{"compound": "reaction TaF5(PH3)(g) → TaF4(PH3)(g) + F(g)", "method": "CCSD(T)//ωB97X-D3(BJ)", "remark": "not checked against measurements", "bond dissociation energy at 0 K [eV]": 6.22}